DFT results

formula; symmetry; system; observed; functional; remark; result
2H β-GaSe; -; +2.25% shear, axes [1-100] and [0001]; unstrained GaSe (hexagonal, P63/mmc): hole mass = 0.2 m_e (along c); DFT-LDA; -; "orientationally averaged effective hole mass (harmonic average) 0.194 m0; energy difference ΔE with respect to the unstrained lattice 0.350 meV atom⁻¹; shear component of the stress tensor 0.210 GPa"
In3GaP4; P-43m; -3% biaxial strain in the (001) plane, other dimensions held; -; PW91; -; orientationally averaged effective hole mass (harmonic average) 0.194 m0
Ba4PdO6; R-3c; +2.4% biaxial strain in the (10-10) plane; -; DFT (r2SCAN); -; "orientationally averaged effective hole mass (harmonic average) 1.427 m0; mean in-plane stress σ∥ (positive = tensile) 3.431 GPa"
TiSiC2; P63mc; -3% uniaxial strain along [1-100]; -; DFT (PBE); -; "orientationally averaged effective hole mass (harmonic average) 0.501 m0; energy difference ΔE with respect to the unstrained lattice 9.185 meV atom⁻¹; uniaxial tensile stress (negative in compression) -8.215 GPa"
CGe3O8; C2; -; -; DFT (PBEsol); doubtful; orientationally averaged effective hole mass (harmonic average) 2.990 m0
BiCr2LaO6; R3; at 5 gigapascals; -; LDA+U; doubtful; orientationally averaged effective hole mass (harmonic average) 2.132 m0
cubic perovskite O3PbSn; -; -; -; DFT (PBE); doubtful; orientationally averaged effective hole mass (harmonic average) 1.504 m0
HfO8Ti3; C2/m; +1.5% [001] uniaxial strain, lateral dimensions fixed; -; DFT (r2SCAN); -; "orientationally averaged effective hole mass (harmonic average) 2.825 m0; energy difference ΔE with respect to the unstrained lattice 2.248 meV atom⁻¹; uniaxial tensile stress (negative in compression) 4.340 GPa"
In3Ga4AlSe8; P3m1; -; -; PBE+D3(BJ); -; orientationally averaged effective hole mass (harmonic average) 0.206 m0
GeO6SiSn; P2; -; -; DFT (PBEsol); doubtful; orientationally averaged effective hole mass (harmonic average) 2.391 m0
O6Pb2TiZr; P4mm; +2.4% (001) biaxial strain; -; DFT-LDA; -; orientationally averaged effective hole mass (harmonic average) 0.533 m0
In2N7Sc4Y; R3m; -3% (11-20) biaxial strain; -; DFT (PBEsol); -; "orientationally averaged effective hole mass (harmonic average) 0.396 m0; energy difference ΔE with respect to the unstrained lattice 30.48 meV atom⁻¹; mean in-plane stress σ∥ (positive = tensile) -13.88 GPa"
C5Si4Sn; P3m1; -0.75% (0001) biaxial strain; -; GFN1-xTB (tight binding); -; "orientationally averaged effective hole mass (harmonic average) 1.136 m0; energy difference ΔE with respect to the unstrained lattice 2.046 meV atom⁻¹; mean in-plane stress σ∥ (positive = tensile) -3.790 GPa"
NaNbO3; R3m; -; -; DFT (PBE); doubtful; orientationally averaged effective hole mass (harmonic average) 1.710 m0
Hg3MgS4; Pm; -; -; DFT (r2SCAN); -; orientationally averaged effective hole mass (harmonic average) 0.202 m0
Y3AlO6; R3; -; -; DFT (PBE); doubtful; orientationally averaged effective hole mass (harmonic average) 2.232 m0
SnO2; Pbcn; on the lattice of TiO2; -; r²SCAN+rVV10; -; orientationally averaged effective hole mass (harmonic average) 1.907 m0
Ag2Bi2O3S; Imm2; -; -; r²SCAN+D3(BJ); -; orientationally averaged effective hole mass (harmonic average) 0.188 m0
hexagonal BN; -; -; -; GLLB-SC; doubtful; orientationally averaged effective hole mass (harmonic average) 1.136 m0
Br3Cl3Cs3KRb2; Cmm2; +3.6% (010) biaxial strain; -; DFT (r2SCAN); doubtful; orientationally averaged effective hole mass (harmonic average) 1.746 m0
CsNaO4Se; P-3m1; -; -; DFT (PBEsol); doubtful; orientationally averaged effective hole mass (harmonic average) 4.403 m0
HgSe2Te2Zn3; Pmm2; -; -; PBEsol+D3(BJ); -; orientationally averaged effective hole mass (harmonic average) 0.093 m0
Al5InN6; P3m1; +3.6% shear, axes [0001] and [11-20]; -; RPBE; -; orientationally averaged effective hole mass (harmonic average) 0.831 m0
Ga2O7PSc; Cm; under uniaxial strain of -0.75% in the [010] direction; -; DFT-LDA; doubtful; orientationally averaged effective hole mass (harmonic average) 5.896 m0
F8PbSr3; C2/m; -; -; PBE+D3; doubtful; orientationally averaged effective hole mass (harmonic average) 5.370 m0
C2CsLuO6; C2/c; -; -; DFT (PBE); doubtful; orientationally averaged effective hole mass (harmonic average) 2.977 m0
VCoSi; F-43m; -3% biaxial strain in the (001) plane; -; WC; -; orientationally averaged effective hole mass (harmonic average) 0.619 m0
dolomite-type C2CdMgO6; R-3; +1.8% shear, axes [1-100] and [0001]; -; WC; doubtful; orientationally averaged effective hole mass (harmonic average) 2.671 m0
Ge4STe3; Pm; -; -; DFT (r2SCAN); -; orientationally averaged effective hole mass (harmonic average) 0.093 m0
BN2Sc; P3m1; -; -; DFT (r2SCAN); -; orientationally averaged effective hole mass (harmonic average) 1.126 m0
Ca2O8P2Sr; R-3m; +3.6% [0001] uniaxial strain, lateral dimensions fixed; -; DFT (r2SCAN); -; "orientationally averaged effective hole mass (harmonic average) 2.095 m0; energy difference ΔE with respect to the unstrained lattice 8.773 meV atom⁻¹; uniaxial tensile stress (negative in compression) 6.738 GPa"
CdMgTe3Zn; P3m1; -; -; DFT (PBEsol); -; orientationally averaged effective hole mass (harmonic average) 0.209 m0